Calculated properties

Task: estimate the LC-ωPBE-D3(BJ)/SMD//B3LYP-D4 result for Ga–P oxidation by Br2(aq) in GaP modeled as the Ga(OH)2(H2O)-PH2 cluster (3 extra explicit H2O, [etchant] = 1 M, multistep oxidation pathway) (remark: this method missed its lab check; the change with temperature is unreliable; rough, as its top isn't a saddle; the metal has fewer neighbors than in many solids, so may react far more easily than its film; the metal may hold too few waters; ωB97M-V's barriers on metals are below measured ones).
Answer: log10 of the Eyring rate per bond in s⁻¹ (80 °C, 1 mol/L of etchant) 9.9

Q: What does LC-ωPBE-D3(BJ)/SMD//B3LYP-D4 give for the attack of NH2O⁻ on Si(CH3)3-OSi(OH)3 (a cluster representing a silylated oxide or low-κ dielectric film) that breaks the Si–O bond in water (3 added explicit waters, c(etchant) = 1 mol/L, along the associative path) (remark: this method missed its lab check; the change with temperature is unreliable)?
A: The log10 of the Eyring rate per bond in s⁻¹ (80 °C, 1 mol/L of etchant) is -1.3.

Q: What does PBE0-D3(BJ)/SMD//B3LYP-D4 give for the aqueous cleavage of the Zn-O bond of Zn(OH)(H2O)2-OSn(OH)3 (a cluster model of an oxide of In, Ga, Zn or Sn, such as IGZO or ITO) by HF with H3O⁺ (3 further explicit waters, etchant at 1 mol/L, its parts already together, a path on which the metal first binds the new group) (remark: this method missed its lab check; the change with temperature is unreliable; the metal has fewer neighbors than in many solids, so may react far more easily than its film; the metal may hold too few waters; ωB97M-V's barriers on metals are below measured ones; forms with a further bridge, which can be much lower, were left out)?
A: The log10 of the Eyring rate per bond in s⁻¹ (80 °C, 1 mol/L of preassociated etchant) is 10.5.

Task: estimate the PBE0-D3(BJ)/SMD//B3LYP-D4 result for the splitting of the silicon–oxygen bond in Si(OH)F2-OH by the joint action of HF and the H3O⁺ cation in water (1 M pre-complexed etchant, +3 explicit H2O, associative route) (remark: this method missed its lab check; the change with temperature is unreliable).
Answer: log10 of the Eyring rate per bond in s⁻¹ (80 °C, 1 mol/L of preassociated etchant) 3.9

Task: estimate the ωB97M-V/C-PCM//B3LYP-D4 result for P-O cleavage in PO(OH)2-OPO(OH)2 (cluster model of PSG, etchant: HF2⁻, solvent: water) (3 added explicit waters, c(etchant) = 1 mol/L, along the associative path) (remark: this method missed its lab check; the change with temperature is unreliable).
Answer: log10 of the Eyring rate per bond in s⁻¹ (80 °C, 1 mol/L of etchant) 1.0

Task: estimate the r²SCAN-D4/SMD//B3LYP-D4 result for Ge–Si bond cleavage in GeH(OH)2-SiH3 (a cluster model of SiGe) by HF in aqueous solution (3 added explicit waters, c(etchant) = 1 mol/L, along the associative path) (remark: this method missed its lab check; the change with temperature is unreliable; ωB97M-V's barriers for Ge and SiGe are far above those from measured etch rates).
Answer: log10 of the Eyring rate per bond in s⁻¹ (80 °C, 1 mol/L of etchant) -10.2

Q: What does LC-ωPBE-D3(BJ)/SMD//B3LYP-D4 give for aqueous-phase oxidation by the HO2⁻ anion of the Si–H bond in SiGe modeled as a Si(GeH3)(SiH3)(OH)–H cluster (3 extra explicit H2O, [etchant] = 1 M, multistep oxidation pathway) (remark: this method missed its lab check; the change with temperature is unreliable)?
A: The log10 of the Eyring rate per bond in s⁻¹ (80 °C, 1 mol/L of etchant) is -0.4.

Task: estimate the ωB97M-V/C-PCM//B3LYP-D4 result for the aqueous cleavage of the Ta-O bond of TaO(OH)2-OTaO(OH)2 (a cluster model of Ta2O5) by HF2⁻ with NH4⁺ (3 further explicit waters, etchant at 1 mol/L, its parts already together, a path on which the metal first binds the new group) (remark: this method missed its lab check; the change with temperature is unreliable; rough, as its top isn't a saddle; the metal has fewer neighbors than in many solids, so may react far more easily than its film; the metal may hold too few waters; ωB97M-V's barriers on metals are below measured ones; forms with a further bridge, which can be much lower, were left out).
Answer: log10 of the Eyring rate per bond in s⁻¹ (80 °C, 1 mol/L of preassociated etchant) 1.2